We ran HSE06 on the (11-20) face of RbScTe2 (#194) (6.4 Å thick layer) and found that its specific surface energy is 0.40 J/m^2.

We ran BEEF-vdW on the (10-11) face of Co4Pd (#164) (8.8 Å thick layer) and found that its electron work function is 4.86 eV.

We ran r2SCAN on a neutral Ti interstitial in Ti2Se3 (P21/m) (30-atom cell, Se-rich) and found that its energy of formation is 2.61 eV.

When Pt5ZnAs (P4/mmm) is calculated with rMS-RPBEl, the DOS within ~0.4 eV of EF is 0.456 states/eV per atom.